Task: estimate the hybrid DFT (HSE06) result for ZrFeOs2B2 [Cmmm] (spins 120° spiral).
Answer: calculated energy band gap 0.00 eV

Task: estimate the MACE-MPA-0 (machine-learned potential) result for D03 Fe3Ge (+1% axial strain in the [111] direction).
Answer: ΔE vs. the undeformed cell 1.053 meV/atom and uniaxial stress (tension positive) 2.787 GPa

Task: estimate the MACE-MPA-0 (machine-learned potential) result for HfCuF6 [R-3, #148].
Answer: frequency of the lowest Γ-point optical mode (negative values denote imaginary frequencies) 49.63 cm^-1

Q: What does HSE06+D3 give for C2I4O2Pt2 [C2/c, #15] (under 4 GPa)?
A: The longest C–neighbour distance in the first coordination sphere is 1.137 Å and the relative volume change is -22.60 %.

Q: What does WC give for SnCu2Sr2Se5 [C2/m, #12]?
A: The electronic DOS in a window of about ±0.2 eV centered on the Fermi energy is 0.275 states/eV per atom.

Task: estimate the HSE06+BSE result for double perovskite strontium aluminum tantalate [Fm-3m, #225].
Answer: binding energy E_b of the lowest-energy direct exciton 0.748 eV, 589 nm reflectivity 13.86 % and refractive index n (λ = 589 nm) 2.186

Task: estimate the DFT (r2SCAN) result for CuAuCl6 [R-3, #148].
Answer: calculated energy band gap 0.18 eV

Task: estimate the DFT (PBEsol) result for Sc5MnPd4 [P4/mmm] (spins alternating (001) planes).
Answer: electronic DOS in a window of about ±0.4 eV centered on the Fermi energy 0.810 states/eV per atom

Q: What does DFT (r2SCAN) give for CoSi2 (cobalt disilicide) [C2/m, #12]?
A: The shortest Co nearest-neighbor distance is 2.271 Å.

Task: estimate the DFT (r2SCAN) result for CuGeSiP3 [Cm] (-1.5% biaxial strain in the (100) plane).
Answer: atomic volume 18.1 Å3/atom

Q: What does DFT (PBEsol) give for HgZn7Se7Te [P3m1, #156] (-1% axial strain in the [0001] direction) (remark: doubtful: the gap is so narrow that the bands may be inverted)?
A: The electron effective mass m* is 0.06 m₀.

Task: estimate the LC-ωPBE+SOC result for Pb4ZnSe2Te3 [I4mm].
Answer: calculated energy band gap 2.92 eV

Q: What does PET-MAD-S 1.6+D3(BJ) (machine-learned potential) give for C6H5IN2 [P-1, #2] (remark: without LO-TO splitting)?
A: The highest-frequency Γ mode without LO–TO splitting is 3210 cm^-1.

Q: What does rev-vdW-DF2 give for VN2S6 [R3, #146]?
A: The atomic volume is 16.3 Å3/atom.

Q: What does PET-OMat-S (machine-learned potential) give for OsCaN3 [Cmcm, #63] (remark: without LO-TO splitting)?
A: The highest-frequency Γ mode without LO–TO splitting is 1396 cm^-1.

Task: estimate the hybrid DFT (HSE06) result for Li2PbF6 (lithium hexafluoroplumbate(IV)) [P-31m, #162].
Answer: calculated energy band gap 5.23 eV

Q: What does DFT (LDA) give for Sr2Ca2Sb2Se [I4/mmm] (remark: doubtful: it includes the strain energy of another functional's geometry)?
A: The ΔH_f is -1.25 eV/atom.

Q: What does DFT (PBEsol) give for Ni3Nb [Pmmn, #59] (-3% axial strain in the [100] direction)?
A: The calculated energy band gap is 0.00 eV.

Task: estimate the MS-PBEl result for InLaGeN2O2 [P3m1, #156].
Answer: direction-averaged hole mass m_h (harmonic mean) 1.533 m₀

Q: What does hybrid DFT (HSE06) give for Ge2Sb2Te3S2 [Cm, #8] (lattice parameters set to Sn2Sb2Te3S2 values)?
A: The calculated minimum direct band gap is 0.236 eV.

Q: What does revTPSS give for NiPtCo5Fe7 [P4mm, #99]?
A: The electronic DOS in a window of about ±0.4 eV centered on the Fermi energy is 0.836 states/eV per atom, the degree of spin polarisation around E_F is -65.44 % and the largest local magnetic moment (spin contribution) is 2.919 μB.

Task: estimate the r2SCAN+D3(BJ) result for N [C2221] (at 1.5 GPa).
Answer: atomic volume 16.2 Å3/atom

Task: estimate the evGW0@r2SCAN result for HIrS2 [Pmn21, #31].
Answer: strong optical absorption onset E_onset at 10 μm⁻¹ 2.104 eV, refractive index n (λ = 193 nm) 1.959 and optical constant k at λ = 193 nm 1.320

Q: What does WC give for ZnPb3Se2Te2 [Pmm2, #25] (remark: doubtful)?
A: The direction-averaged hole mass m_h (harmonic mean) is 0.173 m₀.